Simulation summary

crystal & space group & case & method & remark & ionization potential (IP) [eV] \\
\hline
InGa2TeSe2 & Cm & 2D form, 2-layer slab & rev-vdW-DF2 & doubtful & 5.24 \\
Sb2S3 (antimony sulfide) & - & 2D form & PBEsol & - & 5.37 \\
In2GaAsSb2 & I-4m2 & (100) face, slab thickness = 11.0 Å & r2SCAN+D3(BJ) & - & 4.72 \\
ordered Cd0.75Hg0.25Te & P3m1 & (11-20) face, slab thickness = 11.5 Å & PBEsol & - & 5.23 \\